Computed values

Sc2Te5S (#8) / rev-vdW-DF2 (remark: doubtful: the cell and its end members may not have kept one structure) / enthalpy of mixing ΔH_mix from the Cmcm end members ScTe3 and ScS3: 32.21 meV per atom